Simulation summary

When nickel manganese sulfide (NiMn₂S₃) (space group P6₃/mcm) is calculated with r2SCAN, the density is 4.51 g/cm3, the ΔE vs. competing phases is 78 meV/atom and the E_coh is 4.15 eV atom⁻¹.